Simulation summary

LiGeSbTe3 (space group P3m1), (10-12) surface
functional: r²SCAN
specific surface energy: 0.20 J/m2

Ca32Ti7SnN32 (space group P1), (1-10) surface
functional: r²SCAN
specific surface energy: 1.10 J/m2

Ga₃WN₂₀O₅₆ (space group P1), (100)-oriented surface
functional: r2SCAN+rVV10
remark: perhaps lowered by a distortion
specific surface energy: 0.15 J/m2

A15 Nb3Si (space group Pm-3n), (111) surface
functional: r²SCAN
specific surface energy: 2.16 J/m2

ordered CuIn₀.₅Al₀.₅S₂ (space group I-4), (100)-oriented surface
functional: r2SCAN+rVV10
specific surface energy: 1.23 J/m2

Cr₂MoC (space group Cmcm), (011)-oriented surface, spin polarization neglected
functional: r²SCAN
specific surface energy: 3.10 J/m2

GaCa₂SbO₆ (space group P2₁/c), (010)-oriented surface
functional: r²SCAN
specific surface energy: 1.50 J/m2

AgCu₄Nd (space group F-43m), (111)-oriented surface
functional: r2SCAN+rVV10
specific surface energy: 1.62 J/m2

chalcopyrite copper gallium ditelluride, (110)-oriented surface
functional: r²SCAN
specific surface energy: 0.37 J/m2

In₈CrP₇F₄₈ (space group P1), (10-1)-oriented surface
functional: r²SCAN
remark: perhaps lowered by a distortion
specific surface energy: 0.10 J/m2

SnTi₃O₈ (space group Cmmm), (010)-oriented surface
functional: r²SCAN
specific surface energy: 0.72 J/m2

RhHfSi (space group Pnma), (210)-oriented surface
functional: r²SCAN
specific surface energy: 2.12 J/m2

CuSi (space group Immm), (015)-oriented surface
functional: GGA-PBEsol
specific surface energy: 1.12 J/m2

HgFe2O4 (space group Fd-3m), (100) surface
functional: r2SCAN+U+rVV10
specific surface energy: 1.07 J/m2

AgP15 (space group P-1), (-111) surface
functional: r2SCAN+rVV10
remark: perhaps lowered by a distortion
specific surface energy: 0.31 J/m2

Sn₂Sc₂O₇ (space group Pmmn), (201)-oriented surface
functional: r2SCAN+rVV10
specific surface energy: 1.08 J/m2

GdMg2Cu (space group Cmcm), (010) surface
functional: r²SCAN
specific surface energy: 1.03 J/m2

AuCu₁₈Sr₁₇P₁₈ (space group C2), (010)-oriented surface
functional: r²SCAN
specific surface energy: 0.93 J/m2

Ag3CuS2 (space group I41/a), (112) surface
functional: r²SCAN
remark: perhaps lowered by a distortion
specific surface energy: 0.40 J/m2

TcMoTi (space group Cmcm), (041)-oriented surface
functional: r2SCAN+rVV10
specific surface energy: 3.43 J/m2

thorium disilicide (space group I4₁/amd), (103)-oriented surface
functional: r²SCAN
specific surface energy: 0.90 J/m2

NbLuSr₂O₆ double perovskite, (010)-oriented surface
functional: r²SCAN
specific surface energy: 1.28 J/m2

Ni₅Si₂ (space group Cccm), (021)-oriented surface, spin polarization neglected
functional: r²SCAN
specific surface energy: 2.12 J/m2

PbGa₂₄Nb₇ (space group P4/mmm), (111)-oriented surface
functional: r²SCAN
specific surface energy: 0.81 J/m2

Fe₃VSi₂ (space group C2/m), (310)-oriented surface
functional: r²SCAN
specific surface energy: 2.24 J/m2

Zn₂BaSb₂ (space group Pnma), (011)-oriented surface
functional: r2SCAN+rVV10
specific surface energy: 0.68 J/m2

MnMgTe₂ (space group R3m), (01-12)-oriented surface
functional: r2SCAN+rVV10
remark: may be polar
specific surface energy: 0.67 J/m2

Ta₄Bi₅NaO₁₈ (space group Cm), (131)-oriented surface
functional: r²SCAN
specific surface energy: 0.95 J/m2

AlMn₈Zr₂Hf (space group Cm), (100)-oriented surface
functional: r²SCAN
specific surface energy: 1.75 J/m2

Li2CuO2 (space group Immm), (101) surface
functional: r²SCAN
specific surface energy: 1.14 J/m2

VSe₂I₂ (space group C2/m), (110)-oriented surface
functional: r2SCAN+rVV10
specific surface energy: 0.22 J/m2

CaCs₄F₆ (space group R-3c), (10-11)-oriented surface
functional: r2SCAN+rVV10
specific surface energy: 0.40 J/m2